PBEsol ΔSCF on r2SCAN geometries gives the Y_Ge–H_i center in α-quartz germanium oxide (charge 0, atom: O with 1 H at 0.99 Å, 1 Ge at 1.80 Å and 1 Y at 2.30 Å, 1.0 Å from the defect) (remark: such values missed their lab check) a change in oxygen 1s binding energy from its perfect-crystal value of 1.34 eV.